Simulation summary

| formula | space group | functional | Debye temperature Θ$_D$ from the average sound velocity [K] |
|---|---|---|---|
| NiRu$_3$Si$_8$ | Pm-3m, no. 221 | PET-OMat-S (machine-learned potential) | 414.0 |